doubly H-occupied O vacancy in amorphous gallium zinc oxide (Ga/Zn = 1/1), averaged over sites; r2SCAN + transition-state theory (remark: a learned potential made the glass; not checked against measurements); log10 of the lowest-barrier hop's rate per second (charge 0, from two H on metals to one H on metal and a hydroxyl, at 100 °C) -6.2; log10 of the lowest-barrier hop's rate per second (charge 0, from two H on metals to one H on metal and a hydroxyl, at 250 °C) -0.7; log10 of the lowest-barrier hop's rate per second (charge 0, from two H on metals to one H on metal and a hydroxyl, at 400 °C) 2.4
fragmentation of gas-phase SbCl3(NH3)⁺ to NH3⁺ and neutral SbCl3; ωB97M-V//ωB97X-D3(BJ) (remark: not checked against measurements); dissociation energy at 0 K 1.40 eV
gas-phase dissociation SiCl(OMe)2 → SiCl(OMe) + OCH3; r2SCAN-D4//ωB97X-D3(BJ) (remark: not checked against measurements); bond dissociation energy at 0 K 2.94 eV
Si dangling bond back-bonded to three N atoms near the interface of Si3N4 on the polar faces of GaN, 5.1 Å into the amorphous Si3N4 from interface 2, the N face, (000-1), of GaN against Si3N4, total charge 0, reaction: Si• + NH3 → Si-NH2 + H; r²SCAN (remark: one path at one site in one model; the bonds that change differ from those named; the released atom ends up bonded, not free; a carrier stays in the bands, so the reacting atoms have another charge; not checked against measurements); forward barrier 0.73 eV; reverse barrier 0.71 eV; reaction energy (final less initial state) 0.02 eV